## KLaS2(11-20) slab in #166, 6.4 Å thick layer
hybrid DFT (HSE06) results
E_vac − E_VBM: 4.70 eV

## Ti2InS(11-20) slab in #160, 10.0 Å thick layer
DFT-PBEsol results
mean NN distance: 2.437 Å
z_max − z_min of the slab's atomic positions: 9.097 Å
smallest interatomic separation: 2.278 Å

## AuAg4In(11-20) slab in #156, 4.4 Å thick layer
HSEsol results
remark: doubtful: it includes the strain energy of another functional's geometry
surface formation energy: 0.96 J m⁻²

## YGe2NbO6(0 1 0) slab in #38, 6.2 Å thick layer
hybrid DFT (HSE06) results
mean NN distance: 1.883 Å
z_max − z_min of the slab's atomic positions: 5.712 Å
smallest interatomic separation: 1.717 Å

## LaYPS in R3m, neutral Y vacancy, 52-atom cell, from the pure elements
hybrid DFT (HSE06) results
remark: doubtful: it includes the strain energy of another functional's geometry
defect formation energy: 3.81 eV

## MoIr3 in P63/mmc, Sr substituting for Mo, 1 in 6
DFT (LDA) results
remark: doubtful: it includes the strain energy of another functional's geometry
substitution energy: 3.02 eV

## InGaAs2, (110)-oriented film, about 8 Å thick, with phosphorus in place of the outermost arsenic
DFT-PBEsol results
mean NN distance: 2.426 Å
vertical distance between the top and bottom atoms: 6.632 Å
distance from a substituted site to the nearest host atom in the film: 2.342 Å

## ScAl2B3N6 in Cm, Ge substituting for Al (site 2 of 2), 1 in 6
GAM results
total magnetization of the cell: 1 μ_B
largest local spin magnetic moment μ_spin: 0.297 μ_B

## VW2Cr3 in #123
TASK results
average DOS within approximately ±0.2 eV of the Fermi level: 0.540 states/eV per atom

## W2TiMoTe8 in P-6m2, neutral O interstitial, 36-atom cell
rVV10 results
average DOS within approximately ±0.4 eV of the Fermi level: 0.331 states/eV per atom

## Mg5La2Y(1 1 0) slab in #139, 5.2 Å thick layer
hybrid DFT (HSE06) results
work function: 3.35 eV

## Ba2AgZn4Ge3 in #115, V(Ag)^{0} center, 40-atom host supercell
rev-vdW-DF2 results
average DOS within approximately ±0.4 eV of the Fermi level: 0.318 states/eV per atom

## ScPd7Ga2 in I4/mmm, (100) surface, 4.0 Å film
DFT (r2SCAN) results
calculated bandgap energy: 0.00 eV

## Zr6CuGe2 in #189
DFT-PBEsol results
formation energy: -0.53 eV atom⁻¹

## Cd3ZnSSe3 in #6, V(Se)^{0} center (site 1 of 3), 32-atom host supercell
hybrid DFT (HSE06) results
calculated widest gap in the density of states around E_F: 2.083 eV
calculated highest occupied to lowest unoccupied eigenvalue gap: 2.083 eV

## ScAl2Si2(0001) slab in #164, 18.5 Å thick layer
hybrid DFT (HSE06) results
remark: doubtful: it includes the strain energy of another functional's geometry
surface formation energy: 1.02 J m⁻²